Calculated properties

[DFT-PBEsol] N1 O1 Zr4 [Cmmm, no. 65]: density of states N(E) averaged over approximately EF ± 0.4 eV = 0.493 states/eV per atom, energy difference ΔE with respect to the I41md ordered configuration = -4.808 meV per atom
[DFT-PBEsol] Mg1 Mo1 N2 [R-3m, no. 166]: bulk modulus B = 244 GPa
[HSE06+D3] LiGaSe2 (lithium gallium selenide) [Ibam, no. 72]: CBM effective mass = 0.45 m_0
[DFT-r2SCAN] LuF3 (lutetium fluoride) [Pmmn, no. 59]: CBM effective mass = 0.60 m_0
[DFT-PBEsol] Au1 Cd1 Pd2 Zn1 [Cmcm, no. 63] (remark: without LO-TO splitting): highest-frequency Γ mode without LO–TO splitting = 225 cm⁻¹
[DD-r2SCANH] CS2 (carbon disulfide) [Cmce, no. 64], 2 GPa: theoretical bandgap energy = 4.5 eV
[PBEsol+D3] B4 In1 P1 Sb4 [I-4, no. 82]: harmonic mean of the directional hole effective masses = 0.235 m_0
[DFT-r2SCAN] TaNb11 [Immm]: lattice parameter a = 4.661 Å, b lattice parameter = 9.385 Å, c-axis lattice parameter = 9.870 Å, density = 9.253 g/cc, avg. NN distance rNN = 2.848 Å, shortest Nb–X distance (X in the first shell) = 2.843 Å
[DFT (LDA)] C10H8N2S [P-1, no. 2], 4.5 GPa: harmonic mean of the directional hole effective masses = 2.631 m_0
[OFR2] Au4 Ce1 Ga1 Zn1 [I-4m2, no. 119]: magnetic moment per atom = 0.1 Bohr magnetons per atom
[DFT-PBEsol] Au1 Ge4 [Ccce, no. 68] (remark: doubtful: the k-mesh, or the interpolation on it, may be too coarse): density of states N(E) averaged over approximately EF ± 0.2 eV = 0.405 states/eV per atom
[MACE-MPA-0 (machine-learned potential)] K1 O1 S2 V2 [P4/mmm, no. 123]: bulk modulus B = 47 GPa
[DFT-r2SCAN] Co1 Mo2 [I4/mcm, no. 140], -0.75% uniaxial strain parallel to [110]: lattice parameter a = 5.891 Å, c-axis lattice parameter = 4.770 Å, density = 10.06 g/cc, avg. NN distance rNN = 2.478 Å, shortest Mo–X distance (X in the first shell) = 2.516 Å, largest Mo–ligand distance in the first coordination shell = 3.158 Å
[PET-OMat-S (machine-learned potential)] rock-salt cobalt(II) oxide, +1.6% (110) biaxial strain, out-of-plane dimension fixed (remark: not the ground state): strain energy = 5.560 meV per atom, average in-plane stress (tensile positive) = 5.392 GPa
[DFT-r2SCAN] KCN [R3m]: harmonic mean of the directional hole effective masses = 3.521 m_0
[rev-vdW-DF2] Ga5H9 [I4mm]: CBM effective mass = 0.36 m_0